Calculated properties

tetragonal Al3Ni4Zn(110) surface (P4/mmm, #123) (t_film = 6.1 Å) was studied in AM05, where its work function equals 4.54 eV. Within DFT (r2SCAN), the (100) surface of Ba3Sr (C2/m) (12.2 Å film) is found to have a work function of 2.29 eV. A (0001) slab of aluminum (Al) (about 14 Å thick, with titanium in place of the outermost aluminum) was studied in DFT (PBEsol), where its work function equals 4.55 eV. Within DFT (PBEsol), hexagonal Cu2Ti(10-10) surface (P63/mmc, #194) (t_film = 12.5 Å) is found to have a work function of 4.08 eV. Within HSE12, a sheet of MnGeTe3 (R-3) (1 layer) (remark: doubtful: this k-mesh is coarse for a metal) is found to have a work function of 5.47 eV. monoclinic Al3Si2Y2(100) surface (C2/m, #12) (t_film = 5.0 Å) was studied in DFT (PBEsol) (remark: doubtful), where its work function equals 3.69 eV. Within DFT (r2SCAN), the (010) surface of UFeSi (Pnma) (7.7 Å film) is found to have a work function of 4.18 eV. Within vdW-DF3-opt2, the (110) surface of Ca5Ga (P4/mmm) (5.3 Å film) is found to have a work function of 3.00 eV. Within HISS, the (001) surface of TiNb2Ge6 (C222) (13.5 Å film) is found to have a work function of 4.27 eV. Within DFT-LDA, tetragonal FeTi4(100) surface (I4/m, #87) (t_film = 3.5 Å) is found to have a work function of 3.41 eV. Within HISS, hexagonal NV2Zn(10-10) surface (P63/mmc, #194) (t_film = 5.0 Å) is found to have a work function of 4.05 eV. A (11-20) slab of Pd2SbY (roughly 11 angstroms thick, using the ordered phase's crystallographic axes) was studied in BLYP, where its work function equals 3.50 eV. Within DFT (PBEsol), tetragonal Bi2NiO6(001) surface (P42/mnm, #136) (t_film = 4.9 Å) is found to have a work function of 5.20 eV. A (10-10) slab of InLa3Ru (approximately 13 Å thick, indexed in the ordered unit cell, with Lu on the outermost La sites) was studied in DFT (PBEsol), where its work function equals 3.20 eV. The (110) surface of Ca2ZnGa6 (C2/m) (15.1 Å film) was studied in hybrid DFT (HSE06), where its work function equals 3.28 eV. Within v2-sregTM, a (001) slab of AsMgPd2 (roughly 8 angstroms thick, using the ordered phase's crystallographic axes) is found to have a work function of 4.54 eV. Within DFT (r2SCAN), tetragonal AlIn4Mg5(101) surface (P4/mmm, #123) (t_film = 9.4 Å) is found to have a work function of 3.87 eV. Within hybrid DFT (HSE06), the (001) surface of Ta2WMn (Pmma) (8.8 Å film) (remark: doubtful) is found to have a work function of 4.98 eV. The (001) face of orthorhombic cobalt monogermanide (CoGe) (Pnma, #62) (t_film = 6.0 Å) was studied in DFT-LDA, where its work function equals 4.58 eV. The (11-20) surface of Hf4C2AsTe (P-6m2) (6.9 Å film) was studied in rev-vdW-DF2, where its work function equals 4.20 eV. The (11-20) surface of Y3AuZn2 (P-3m1) (10.0 Å film) was studied in mBEEF, where its work function equals 3.57 eV. Within vdW-DF2, the (0001) surface of ScFe6Ge4 (R-3m) (13.1 Å film) (remark: not the ground state) is found to have a work function of 5.11 eV. A (100) slab of CaGaSiZn2 (roughly 8 angstroms thick, using the ordered phase's crystallographic axes) was studied in DFT (PBEsol), where its work function equals 4.02 eV. hexagonal CCrMo2N2(11-20) surface (P-6m2, #187) (t_film = 8.5 Å) was studied in BLYP, where its work function equals 3.89 eV.